We ran r2SCAN with spin–orbit coupling on Fe6BC [#26] and found that its magnetocrystalline anisotropy K is 0.36 MJ/m³, its magnetic anisotropy energy (MAE) is 0.029 meV per magnetic atom, its magnetic anisotropy field H_K is 0.43 T, its magnetic hardness parameter is 0.32 and its upper bound on (BH)_max is 578 kJ/m³.

We ran r2SCAN with spin–orbit coupling on Sr4SbNTe [Cmcm] (remark: The undoped crystal's own electrons and holes change the coefficient by 10 μV/K or more up to 10¹⁹ per cm³ at 900 K, and the second set's often at heavier doping and lower temperature too. Those values hang on the gap, and on giving electrons and holes the same relaxation time. r2SCAN usually makes a gap too narrow. HSE06 gives these bands a gap of 1.09 eV) and found that its Seebeck coefficient S_a of the undoped material at 300 K is -347 μV K⁻¹ and its b-axis Seebeck coefficient α_b (undoped, T = 300 K) is -210 μV K⁻¹.

We ran DFT-r2SCAN on Sc4NiAu2Zn [#166] and found that its V_zz(Au) is 1.56 ×10²¹ V/m² and its quadrupole asymmetry parameter for gold is 0.00.

We ran r2SCAN with spin–orbit coupling on Fe2NbSn [#225] and found that its orbital moment μ_L of Fe for spins parallel to the c axis is 0.054 Bohr magnetons and its orbital moment per Fe atom (M ∥ a) is 0.057 Bohr magnetons.

We ran r2SCAN with spin–orbit coupling on Co2FeSi [#123] and found that its orbital moment μ_L of Co for spins parallel to the c axis is 0.040 Bohr magnetons, its orbital moment μ_L of Fe for spins parallel to the c axis is 0.051 Bohr magnetons, its orbital moment per Co atom (M ∥ a) is 0.040 Bohr magnetons and its orbital moment per Fe atom (M ∥ a) is 0.047 Bohr magnetons.

When the Rh(100)/In2O3(100) interface is calculated with r2SCAN+rVV10 (remark: this method failed a lab check: work of separation), the work of separation per unit area is 1.67 J/m^2.

We ran DFT-r2SCAN on K2Os(OH)6 [#2] and found that its magnitude of the Os spin magnetic moment with spin-orbit coupling is 0.99 Bohr magnetons.

When V4MnIr5 [#123] is calculated with DFT-r2SCAN, the nearest-neighbour bond length d(V–Ir) is 2.59 Å and the nearest-neighbour bond length d(Mn–Ir) is 2.71 Å.

We ran r2SCAN+U shifted to the HSE06 gap on CaCo(SO4)2 [#12] and found that its direct absorption onset at α = 10 μm⁻¹ is 7.05 eV.

We ran DFT-r2SCAN on Ir2In2B [Immm] and found that its V_zz(Ir) is -21.2 ×10²¹ V/m², its quadrupole asymmetry parameter for iridium is 0.34, its abs(C_Q) for Ir is 418 MHz and its maximum iridium nuclear quadrupole resonance (NQR) frequency is 213 MHz.

When LaIrPdSn2 [P4/nmm] is calculated with DFT-r2SCAN, the abs(C_Q) for Ir is 4.79 MHz and the maximum iridium nuclear quadrupole resonance (NQR) frequency is 2.40 MHz.

We ran DFT-r2SCAN on the a-Ge0.9Ta0.1O1.76N0.2/GaN heterojunction (remark: a learned potential made the glass) and found that its gate dielectric optical permittivity ε_opt is 2.883.

We ran DFT-HSE06 on Cu_Sn in stannite Cu2BeSnS4 and found that its trap level E_t − E_v (0/−1) is 0.23 eV, its trap depth E_c − E_t (0/−1) is 0.93 eV, its trap level E_t − E_v (−1/−2) is 0.70 eV and its trap depth E_c − E_t (−1/−2) is 0.45 eV.

When La vacancy in La4Si2O7S3 [I41/amd] (site 16h at 0 0.01 0.34) is calculated with r2SCAN with HSE06 band edges, the trap level E_t − E_v (+2/+1) is 0.03 eV.

When Co2GaAl [P4/mmm] is calculated with r2SCAN with spin–orbit coupling, the magnetocrystalline anisotropy K is 0.15 MJ/m³ and the magnetic anisotropy energy (MAE) is 0.022 meV per magnetic atom.

When hole carriers in HfSiTe [#129] is calculated with r2SCAN with spin–orbit coupling (remark: The undoped crystal's own electrons and holes change the coefficient by 10 μV/K or more up to 10²¹ per cm³ at 300 K, up to 10²¹ at 600 K and up to 10²¹ at 900 K, and the second set's often at heavier doping and lower temperature too. Those values, of which some even have their sign reversed, hang on the overlap, and on giving electrons and holes the same relaxation time. r2SCAN can close a real gap. HSE06 gives these bands no gap), the thermoelectric power (TEP) at 600 K with doping of 1e+18 per cubic centimetre is -4 μV K⁻¹, the thermoelectric power (TEP) at 600 K with doping of 1e+19 per cubic centimetre is -4 μV K⁻¹ and the thermoelectric power (TEP) at 600 K with doping of 1e+21 per cubic centimetre is -6 μV K⁻¹.